Cu2ZnIn2Se4S [Cm, #8] was studied in DFT (r2SCAN) (remark: doubtful: the gap is so narrow that the bands may be inverted), where its electron effective mass equals 0.05 m_e.